Simulation summary

an O vacancy with added S near the interface of amorphous HfO2 on amorphous In2O3, 2.0 Å into the amorphous HfO2 from interface 1; HISS (remark: one site in one model; includes a wider rearrangement of the stack; the same calculation in HSE06 missed its lab check); transition level above valence band of amorphous In2O3 (+6/+2): 2.47 eV